Calculations on the gas-phase proton-transfer reaction HfI4 + H2O2 → Hf(OOH)I3 + HI with ωB97X-D3(BJ) yield a d(Hf-I) for the reacting bond of reactant 1 of 2.64 Å, a Hf–I Mayer bond order in the first reactant (reacting bond) of 1.26, a q_Hirshfeld(Hf) in the first reactant of 0.39 e, a reacting H-O bond distance in reactant 2 of 0.97 Å and a second-reactant Mayer bond order for the H–O bond that undergoes reaction of 0.98.